orthorhombic Ca3 Cu1 Rh1 [Pmmn], (0 0 1) facet, 12.9 Å film / GAM / electron work function 3.1 eV
Nb2 Ta5, (101) film, about 10 Å thick ({710} on the underlying cubic axes), with W for the outermost Ta / r²SCAN / electron work function 3.8 eV
monoclinic Al7 Ga5 [C2/m], (1 0 0) facet, 6.6 Å film / PBEsol / electron work function 4.3 eV
hexagonal Co6 Hf1 Si6 [P6/mmm], (10-11) facet, 11.0 Å film / PBEsol / electron work function 5.0 eV